Computed values

| Formula | Case | Functional | Remark | Base-10 logarithm of the rate constant (s⁻¹) at 300 °C, with the adsorbed state as the initial state | Base-10 logarithm of the rate constant (s⁻¹) at 400 °C, with the adsorbed state as the initial state |
|---|---|---|---|---|---|
| SiO₂(101) surface (α-cristobalite) bearing 4.9 OH/nm² as single silanols | reaction Hf-O-H* + InMe3 → Hf-O-InMe2* + CH4 (next cycle's ligand exchange; following O-H* + HfCl4 → O-HfCl3* + HCl and then O-HfCl3* + H2O → O-HfCl2(OH)* + HCl and then O-HfCl2(OH)* + H2O → O-HfCl(OH)2* + HCl and then O-HfCl(OH)2* + H2O → O-Hf(OH)3* + HCl; the grafted Hf is bonded to one O and one OH of the surface), cell cross-section 1.63 nm² parallel to the surface | transition-state theory on r2SCAN+rVV10 | this method missed its lab check on barriers | 7.5 | 8.2 |